{"compound": "Ba3Zn9Al2", "space_group": "Immm", "method": "r2SCAN", "absorption of a small sphere in water (400 to 700 nm) [μm²/μm³]": 16, "absorption of a small sphere in water (700 to 1350 nm) [μm²/μm³]": 4.8}
{"compound": "orthorhombic RbGe2SiP3", "space_group": "Pmc2_1", "method": "r²SCAN+rVV10", "mean Bader basin volume (Rb) [Å³]": 29.5, "mean Bader basin volume (Ge) [Å³]": 22.2, "mean Bader basin volume (Si) [Å³]": 13.3, "mean Bader basin volume (P) [Å³]": 30.1}
{"compound": "cubic Y2AgIn", "space_group": "Fm-3m", "method": "r2SCAN", "electrons per atom (filled shells, In 5p)": 2.8, "band centre from the Fermi level (filled shells, In 5p) [eV]": -1.85}
{"compound": "monoclinic AlCrCl6", "space_group": "C2", "method": "r²SCAN+U+rVV10", "net magnetic moment [μB/atom]": 0.4}
{"compound": "Na3RuH7", "space_group": "P42/mnm", "method": "r2SCAN", "electron mass (in the ab plane) [m_e]": 0.60, "electron mass (along c) [m_e]": 2.5}
{"compound": "triclinic Na4PdP2S8", "space_group": "P-1", "method": "r2SCAN", "energy above hull [meV/atom]": 0.0, "cohesive energy [eV/atom]": 3.47, "density [g/cm³]": 2.53}
{"compound": "monoclinic C14H6N4O7", "space_group": "P2_1", "method": "HSE06", "calculated least direct gap [eV]": 2.50, "calculated band gap with spin-orbit coupling [eV]": 2.50}
{"compound": "Sr2IrPtN", "space_group": "P4/mmm", "method": "r2SCAN", "mean Bader charge (Sr) [e]": 1.43, "mean Bader charge (Ir) [e]": -0.16, "mean Bader charge (Pt) [e]": -1.39, "mean Bader charge (N) [e]": -1.31}
{"compound": "monoclinic SrCoSb2", "space_group": "P2_1/m", "method": "r²SCAN+rVV10", "plasma frequency [eV]": 2.30, "rms Fermi velocity [×10⁵ m/s]": 3.83, "resistivity times mean free path [×10⁻¹⁶ Ω m²]": 39.1, "lowest plasma frequency [eV]": 1.06, "highest plasma frequency [eV]": 3.55, "resistivity times mean free path along best axis [×10⁻¹⁶ Ω m²]": 17.2}
{"compound": "tetragonal Zr2Pt9Ga", "space_group": "P4/mmm", "method": "r2SCAN", "resistivity times mean free path along worst axis [×10⁻¹⁶ Ω m²]": 34.8}
{"compound": "hexagonal LaCuIn", "space_group": "P-62m", "method": "r2SCAN", "quadrupole coupling size (In) [MHz]": 115, "highest NQR line (In) [MHz]": 19.1}
{"compound": "rhombohedral BaV(BO3)2", "space_group": "R-3", "method": "r²SCAN+U shifted to the HSE06 gap", "onset of direct absorption at 1 per μm [eV]": 2.93, "calculated onset above band gap [eV]": 0.18, "onset of direct absorption at 10 per μm [eV]": 3.03, "direct absorption at 589 nm [per μm]": 0.00, "efficiency of an ideal solar cell 0.5 μm thick by direct absorption [%]": 4.3}